Calculated properties

| Compound | Symmetry | Case | Functional | Result |
|---|---|---|---|---|
| scandium magnesium nitride Sc2MgN | P6_3/mmc | (0001) surface | r2SCAN meta-GGA | surface energy γ 1.06 J/m2 |
| intermetallic WRu4Ga3 | R-3m | - | r2SCAN meta-GGA | mass density 11.95 g/cm³; decomposition energy ΔEd (compound minus competing phases) -69 meV atom⁻¹; cohesive energy 5.55 eV per atom; density of states at the Fermi level 0.31 per eV per atom |